Simulation summary

Crystal	Space group	Case	Functional	Remark	Density of states within about 0.4 eV of the Fermi level [states/eV per atom]
Pb3Si3N8	C2	S_N defect (site 1 of 4), 6.25% S	r2SCAN+D3(BJ)	doubtful	0.112
CoNiSi4	R-3m	-	WC	-	0.192
NbWS2Se2	Pm	As_Se defect (site 4 of 4), 25% As	PBE+D3(BJ)	-	0.575
NbTiS4	P-6m2	-	GFN1-xTB (tight binding)	doubtful: it relaxed to a cell whose proportions differ from the given one's by over 8%	0.907